DFT results

Crystal & System & Method & Remark & Isotropic static electronic polarizability [Å^3] \\
\hline
gaseous SiH(NHtBu)2 & name: bis(tert-butylamido)hydridosilicon & ωB97M-V without VV10//ωB97X-D3(BJ) & not checked against measurements & 22.4 \\